DFT results

BaMnZnSe3 (Cmcm) / PBEsol+DMFT (remark: not the ground state) / largest screened d-shell local moment in the paramagnetic phase: 4.831 μ_B / max. d-shell μ_inst: 4.848 μ_B
tetragonal tantalum dioxide (I41/a, tetragonal), substitutional vanadium impurity at the Ta site, 1 in 8 / DFT-PBEsol (remark: doubtful: the moment doesn't fit the electron count, so bands are partly filled on this k-mesh) / DOS within ~0.4 eV of E_F: 0.342 states/eV per atom / near-E_F spin polarization: 20.30 % / net spin magnetization integrated over the cell: 2.872 μ_B / highest spin magnetic moment among all atomic sites: 1.869 μ_B
orthorhombic TiIn (Pmma, orthorhombic), (001) surface plane, 10.2 Å film / DFT-PBEsol / surface energy per unit area: 1.3 J m-2
indium vanadate-I, substitutional Au impurity at the In site (Au_In) (site 1 of 2), 1 in 4 / hybrid DFT (HSE06) / unit-cell parameter a: 10.26 angstrom / b lattice parameter: 9.437 angstrom / lattice parameter c: 7.051 angstrom / average nearest-neighbor distance at the 6-coordinate dopant site: 2.178 angstrom / ΔV/V (per-atom volumes): -0.071 %